Co substitution for Cu at the (101)[010] symmetric tilt GB in CuAl2 (θ phase), one solute atom per 0.92 nm² by RPBE (remark: not checked against measurements; a lower structure of the clean boundary exists) => energy of the solute at its most stable segregation site minus that on a substitutional site in bulk CuAl2 -0.19 eV